## Sr₃Rh₈B₆ (Fmmm, orthorhombic), electron carriers
HSE06 with spin–orbit coupling results
Seebeck coefficient at 600 K and a carrier concentration of 1e+18 cm⁻³: 5 μV K⁻¹
Seebeck coefficient at 600 K and a carrier concentration of 1e+19 cm⁻³: 5 μV K⁻¹
Seebeck coefficient at 600 K and a carrier concentration of 1e+20 cm⁻³: 5 μV K⁻¹
Seebeck coefficient at 600 K and a carrier concentration of 1e+21 cm⁻³: 7 μV K⁻¹

## double perovskite Ba₂MgTeO₆, electron carriers
r2SCAN with spin–orbit coupling results
Seebeck coefficient at 600 K and a carrier concentration of 1e+18 cm⁻³: -458 μV K⁻¹
Seebeck coefficient at 600 K and a carrier concentration of 1e+19 cm⁻³: -264 μV K⁻¹
Seebeck coefficient at 600 K and a carrier concentration of 1e+20 cm⁻³: -100 μV K⁻¹

## BaAuGa (P2₁3, cubic), electron carriers
r2SCAN with spin–orbit coupling results
remark: The undoped crystal's own electrons and holes change the coefficient by 10 μV/K or more up to 10²¹ per cm³ at 300 K, up to 10²¹ at 600 K and up to 10²¹ at 900 K, and the second set's often at heavier doping and lower temperature too. Those values, of which some even have their sign reversed, hang on the overlap, and on giving electrons and holes the same relaxation time. r2SCAN can close a real gap. HSE06 gives these bands no gap
Seebeck coefficient at 600 K and a carrier concentration of 1e+18 cm⁻³: 24 μV K⁻¹
Seebeck coefficient at 600 K and a carrier concentration of 1e+19 cm⁻³: 24 μV K⁻¹
Seebeck coefficient at 600 K and a carrier concentration of 1e+20 cm⁻³: 23 μV K⁻¹
Seebeck coefficient at 600 K and a carrier concentration of 1e+21 cm⁻³: 4 μV K⁻¹

## AgAlSe₂ (P4̄m2, tetragonal), electron carriers
HSE06 with spin–orbit coupling results
Seebeck coefficient at 600 K and a carrier concentration of 1e+18 cm⁻³: -358 μV K⁻¹
Seebeck coefficient at 600 K and a carrier concentration of 1e+19 cm⁻³: -174 μV K⁻¹
Seebeck coefficient at 600 K and a carrier concentration of 1e+20 cm⁻³: -54 μV K⁻¹

## Cs₂PtF₆ (P3̄m1, trigonal), holes
r2SCAN with spin–orbit coupling results
remark: The holes are so heavy that they may hop rather than move in bands, which the calculation assumes
Seebeck coefficient at 600 K and a carrier concentration of 1e+18 cm⁻³: 807 μV K⁻¹
Seebeck coefficient at 600 K and a carrier concentration of 1e+19 cm⁻³: 608 μV K⁻¹
Seebeck coefficient at 600 K and a carrier concentration of 1e+20 cm⁻³: 409 μV K⁻¹
Seebeck coefficient at 600 K and a carrier concentration of 1e+21 cm⁻³: 204 μV K⁻¹

## cubic LaH₃, electron carriers
HSE06 with spin–orbit coupling results
Seebeck coefficient at 600 K and a carrier concentration of 1e+18 cm⁻³: -13 μV K⁻¹
Seebeck coefficient at 600 K and a carrier concentration of 1e+19 cm⁻³: -240 μV K⁻¹
Seebeck coefficient at 600 K and a carrier concentration of 1e+20 cm⁻³: -286 μV K⁻¹
Seebeck coefficient at 600 K and a carrier concentration of 1e+21 cm⁻³: -144 μV K⁻¹

## MgCdZn₂S₄ (I4̄2m, tetragonal), electron carriers
r2SCAN with spin–orbit coupling results
Seebeck coefficient at 600 K and a carrier concentration of 1e+18 cm⁻³: -388 μV K⁻¹
Seebeck coefficient at 600 K and a carrier concentration of 1e+19 cm⁻³: -200 μV K⁻¹
Seebeck coefficient at 600 K and a carrier concentration of 1e+20 cm⁻³: -65 μV K⁻¹

## HfGeTe4 (Cmc21), holes
HSE06 with spin–orbit coupling results
Seebeck coefficient at 600 K and a carrier concentration of 1e+18 cm⁻³: 467 μV K⁻¹
Seebeck coefficient at 600 K and a carrier concentration of 1e+19 cm⁻³: 282 μV K⁻¹
Seebeck coefficient at 600 K and a carrier concentration of 1e+20 cm⁻³: 131 μV K⁻¹
Seebeck coefficient at 600 K and a carrier concentration of 1e+21 cm⁻³: 55 μV K⁻¹